Calculated properties

With r2SCAN ΔSCF on r2SCAN+rVV10 geometries, we obtain for a surface Zn atom (bonded to 3 O, and to S of the adsorbate; 3.3 Å below the adsorbate-free surface's top heavy atom) beside reacted H2S (split into SH (on Zn) and H (on O)) on InGaZnO₄ (amorphous, 6.9 surface OH per nm²) (0.86 nm⁻² coverage) (remark: its lab check passed, but had no case like this; one small patch, and a learned potential made the glass; the surface is metastable, as it has a lower form; other products may be lower) a Zn 2p3/2 BE shift from the substrate signal of 0.07 eV, a Zn 2p3/2 BE shift from the substrate line (initial-state part only) of 0.22 eV and a final-state relaxation term in BE(Zn 2p3/2) − BE(substrate Zn 2p3/2) of -0.15 eV.
With HSE06 ΔSCF on r2SCAN+rVV10 geometries, we obtain for a surface Zn atom (bonded to 3 O, and to N of the adsorbate; 1.6 Å below the adsorbate-free surface's top heavy atom) beside intact adsorbed aniline on hydroxylated wz-ZnO(0001) (5.6 μ-OH nm⁻²) (0.92 nm⁻² coverage) (remark: the slab has an unscreened polarization field; the slab's own field lowers the top's lines by roughly 0.2 eV against the substrate's; a bond of the surface opens) a Zn 2p3/2 BE shift from the substrate signal of 0.22 eV.